Computed values

crystal  system  method  remark  change in electrostatic potential from the vacuum below to the vacuum above [V]
vertical heterostructure of one WS2 monolayer on one polar α-In2Se3-type Al2Se3 monolayer  2×2 on √3×√3 cells, rotated by 30°, the polar layer strained to fit, the polar layer's dipole away from WS2, which lies on its sixfold side  HSE06-D3(BJ) on r2SCAN+rVV10 geometries  not checked against measurements  -2.038
1L-SnS2 on polar 1L-CuInP2Se6  √3×√3 on 1×1 cells, rotated by 30°, the polar layer strained to fit, the polar layer's dipole away from SnS2, which lies on its side without the Cu  HSE06-D3(BJ) on r2SCAN+rVV10 geometries  not checked against measurements  -0.431
1L-WS2 on polar 1L-CuBiP2S6  2×2 on 1×1 cells, the polar layer strained to fit, the polar layer's dipole towards WS2, which lies on its side with the Cu  HSE06-D3(BJ) on r2SCAN+rVV10 geometries  not checked against measurements  0.275
GaSe-type AlTe monolayer on a polar α-In2Se3 monolayer  1×1 on 1×1 cells, the polar layer strained to fit, the polar layer's dipole away from GaSe-type AlTe, which lies on its sixfold side  HSE06-D3(BJ) on r2SCAN+rVV10 geometries  not checked against measurements  -1.131
vertical heterostructure of one GaS monolayer on one polar α-In2Se3-type Ga2S3 monolayer  1×1 on 1×1 cells, the polar layer strained to fit, the polar layer's dipole away from GaS, which lies on its sixfold side  HSE06-D3(BJ) on r2SCAN+rVV10 geometries  not checked against measurements  -1.668
vertical heterostructure of one PtSe2 monolayer on one polar α-In2Se3-type Ga2Se3 monolayer  1×1 on 1×1 cells, the polar layer strained to fit, the polar layer's dipole towards PtSe2, which lies on its fourfold side  HSE06-D3(BJ) on r2SCAN+rVV10 geometries  not checked against measurements  1.210